{"compound": "BVO4", "space_group": "Cmmm", "method": "rev-vdW-DF2", "lowest optical phonon frequency at Γ (imaginary shown as negative) [cm⁻¹]": -458.0}
{"compound": "Sc5N4P", "space_group": "R-3m", "method": "PBE", "lowest optical phonon frequency at Γ (imaginary shown as negative) [cm⁻¹]": 110.4}
{"compound": "LaBiSc2O6", "space_group": "P3m1", "method": "SevenNet-l3i5 (machine-learned potential)", "lowest optical phonon frequency at Γ (imaginary shown as negative) [cm⁻¹]": 47.34}
{"compound": "CaMgHf2P4", "space_group": "P4/mmm", "method": "MACE-MPA-0 (machine-learned potential)", "lowest optical phonon frequency at Γ (imaginary shown as negative) [cm⁻¹]": 45.49}
{"compound": "ordered ZnSe0.4Te0.6", "space_group": "Cm", "method": "MACE-MPA-0+D3(BJ) (machine-learned potential)", "lowest optical phonon frequency at Γ (imaginary shown as negative) [cm⁻¹]": 44.92}
{"compound": "ordered In0.5Al0.5P0.5Sb0.375As0.125", "space_group": "R3m", "system": "ε_biax = +1% in the (0001) plane", "method": "PBE", "lowest optical phonon frequency at Γ (imaginary shown as negative) [cm⁻¹]": 48.25}
{"compound": "Y2ZnSe4", "space_group": "Fd-3m", "method": "r2SCAN", "lowest optical phonon frequency at Γ (imaginary shown as negative) [cm⁻¹]": 53.63}
{"compound": "ordered NaTa0.5Nb0.5O3", "space_group": "R3", "system": "ε_biax = -1.5% in the (0001) plane", "method": "PET-OMat-S (machine-learned potential)", "lowest optical phonon frequency at Γ (imaginary shown as negative) [cm⁻¹]": 131.9}
{"compound": "FeNi2Pt", "space_group": "Pmmm", "method": "PET-OMat-S (machine-learned potential)", "lowest optical phonon frequency at Γ (imaginary shown as negative) [cm⁻¹]": 113.2}
{"compound": "NiCu3", "space_group": "I4/mmm", "method": "MACE-MPA-0 (machine-learned potential)", "lowest optical phonon frequency at Γ (imaginary shown as negative) [cm⁻¹]": 163.6}
{"compound": "NbPO5", "space_group": "P4/nmm", "system": "-3% biaxial strain in the (001) plane, other dimensions held", "method": "PET-OMat-S (machine-learned potential)", "lowest optical phonon frequency at Γ (imaginary shown as negative) [cm⁻¹]": -130.7}
{"compound": "Al2PAs", "space_group": "P3m1", "system": "-1.6% uniaxial strain along [0001]", "method": "PBEsol", "lowest optical phonon frequency at Γ (imaginary shown as negative) [cm⁻¹]": 79.44, "average ε∞": 8.940}
{"compound": "hexagonal-diamond germanium", "space_group": "P63/mmc", "system": "ε_biax = -2% in the (0001) plane", "method": "PET-OMat-S (machine-learned potential)", "lowest optical phonon frequency at Γ (imaginary shown as negative) [cm⁻¹]": 52.20}
{"compound": "zinc silicon nitride", "space_group": "P-6m2", "method": "PBE+D3(BJ)", "lowest optical phonon frequency at Γ (imaginary shown as negative) [cm⁻¹]": -221.8}
{"compound": "lithium bismuthate", "space_group": "R-3c", "method": "SevenNet-0+D3(BJ) (machine-learned potential)", "lowest optical phonon frequency at Γ (imaginary shown as negative) [cm⁻¹]": -182.4}
{"compound": "B1 vanadium monocarbide", "system": "ε_biax = -1% in the (001) plane", "method": "GFN1-xTB (tight binding)", "lowest optical phonon frequency at Γ (imaginary shown as negative) [cm⁻¹]": 408.2}